According to scalar-relativistic MP2, a single gas-phase pair of neutral Ti and Ru atoms (lowest electronic state found, classical scattering, repulsive part of the potential, vs. center-of-mass energy) (remark: not checked against measurements; less sure, as one determinant describes the pair poorly; far from CCSD(T), as second order isn't enough) has a σMT(E = 100 eV) of 3.51 Å², a σMT(E = 300 eV) of 2.33 Å², a σMT(E = 1000 eV) of 1.34 Å² and a σMT(E = 3000 eV) of 0.685 Å².
At the scalar-relativistic ωB97M-V level, a single gas-phase pair of neutral Sb and Cs atoms (lowest electronic state found, classical scattering, repulsive part of the potential, vs. center-of-mass energy) (remark: not checked against measurements) shows a σMT(E = 100 eV) of 6.29 Å², a σMT(E = 300 eV) of 3.90 Å², a σMT(E = 1000 eV) of 2.16 Å² and a σMT(E = 3000 eV) of 1.14 Å².
At the scalar-relativistic LDA level, a single gas-phase pair of neutral Ru and In atoms (lowest electronic state found, classical scattering, repulsive part of the potential, vs. center-of-mass energy) (remark: not checked against measurements) shows a σMT(E = 100 eV) of 5.12 Å², a σMT(E = 300 eV) of 3.29 Å², a σMT(E = 1000 eV) of 1.86 Å² and a σMT(E = 3000 eV) of 1.02 Å².
According to scalar-relativistic PBE0, an isolated pair of neutral Ru and I atoms (lowest electronic state found, classical scattering by the repulsive part of the potential, by centre-of-mass energy) (remark: not checked against measurements) has a σMT(E = 100 eV) of 5.44 Å², a σMT(E = 300 eV) of 3.53 Å², a σMT(E = 1000 eV) of 1.96 Å² and a σMT(E = 3000 eV) of 1.07 Å².